Computed values

DFT-PBEsol predicts that Cr2BiTe6 (space group P-31m) (ferromagnetic order) has a net spin moment of 0.50 Bohr magnetons per atom.

optB88-vdW gives Sn3PtS2Se6 (space group P2/m) an electron band mass of 0.44 mₑ.

PET-MAD-S 1.6 (machine-learned potential) predicts that La3Au3AsP2H3 (space group R3) has a second-order elastic constant C44 of 38.47 GPa, a Poisson's ratio from the Hill-averaged bulk and shear moduli of 0.314, a polycrystalline longitudinal sound velocity of 3.819 km/s, a transverse acoustic velocity vT in polycrystalline form of 1.988 km/s and a Debye temperature derived from elastic moduli of 252.3 K.

MS0 gives V5S4Se6 (space group P3m1) (on the lattice of Sn5S4Se6) a density of states within about 0.4 eV of the Fermi energy of 0.686 states/eV per atom, a degree of spin polarisation around EF of 70.96 % and a maximum local spin moment of 1.630 Bohr magnetons.

r2SCAN+D3(BJ) gives Sc2Bi2Sb2S9 (space group Cm) (remark: doubtful) an electron band mass of 0.85 mₑ.

DFT-r2SCAN gives Ba3V2O7 (space group I4/mmm) ((100)-layered antiferromagnetic order) a mean atomic volume of 13.8 Å^3/atom.

DFT-r2SCAN gives pyrochlore Lu2Pt2O7 a mean atomic volume of 11.7 Å^3/atom.

DFT-r2SCAN predicts that RuPd2Pt6 (space group Immm) (remark: doubtful) has a degree of spin polarisation around EF of -5.28 %.